Calculated properties

- H-terminated Si(110) (one H per surface Si atom), etch step (*Si)(*SiH)SiF2 + HCl(g) → (*SiH)SiClF2 + *SiH (HCl breaking the Si-Si back bond; once the site has reacted with 1 HF), simulation box with 1.25 nm² in-plane area: transition-state theory on r2SCAN+rVV10 (remark: this method missed its lab check on barriers) decadic logarithm of the barrier-crossing frequency per vacant site in s⁻¹ from the gas at 1 Torr and 25 °C -23.9, decadic logarithm of the barrier-crossing frequency per vacant site in s⁻¹ from the gas at 1 Torr and 250 °C -12.4, decadic logarithm of the barrier-crossing frequency per vacant site in s⁻¹ from the gas at 1 Torr and 600 °C -6.2, log₁₀[k(25 °C)/s⁻¹] for reaction from the adsorbed complex -18.2, log₁₀[k(250 °C)/s⁻¹] for reaction from the adsorbed complex -5.4